At the r2SCAN+rVV10 level, TlSrTeI [R3m, #160] shows a ΔH_f of -1.4 eV/atom.

According to r²SCAN, SrYS₂ [R-3m, #166] has a NN Y–S separation of 2.80 Å and a NN Sr–S separation of 2.96 Å.